{"formula": "In2AlAs2Sb", "sg": "Imm2", "case": "(010) facet, 8.6 Å film", "xc": "DFT-r2SCAN", "electron affinity [eV]": 3.89}
{"formula": "KNa4Cl5", "sg": "Immm", "case": "neutral hydrogen interstitial defect (H_i), 30-atom cell", "xc": "DFT-PBEsol", "remark": "doubtful", "largest spin moment on one atom [μB]": 0.312}
{"formula": "HfZrSe2Te2", "sg": "P2/m", "case": "two-dimensional crystal, 1 layer", "xc": "DFT-r2SCAN", "work function [eV]": 5.00}
{"formula": "Mn2Co", "sg": "Fmmm", "case": "(001) facet, 18.0 Å film", "xc": "DFT-PBEsol", "mean distance to the nearest neighbour [Å]": 2.383, "distance between the film's outermost nuclei [Å]": 16.01, "shortest distance between two atoms [Å]": 2.374}